Task: estimate the PBE+D3(BJ) result for an isolated sheet of monoclinic zirconium tin telluride ZrSnTe₄ (P2/m) (2 layers).
Answer: average distance from each atom to its closest neighbor 2.895 Å, thickness excluding van der Waals radii 10.22 Å and mean interlayer spacing ⟨d⟩ 6.606 Å

Q: What does rev-vdW-DF2 give for a neutral Ni vacancy in H2NiO2 (P-3m1) (under +0.75% of biaxial strain in the (0001) plane, 45-atom cell)?
A: The total magnetic moment per cell is 14 Bohr magnetons and the maximum site-projected spin moment is 1.535 Bohr magnetons.